Calculated properties

At the r²SCAN+rVV10 level, an I atom (bonded to Hf, and to Ti of the surface; one of 3 alike) of intact adsorbed HfI4 on hydroxyl-covered anatase TiO2(001) with a terminal OH density of 4.7 × 10¹⁴ cm⁻² (surface coverage 0.78 nm⁻²) (remark: the real surface's full reconstruction is left out) shows a d(I–Hf) of 2.92 Å, an iodine–titanium bond distance to the surface of 3.07 Å and a height relative to the topmost heavy atom of the surface before adsorption of 1.2 Å.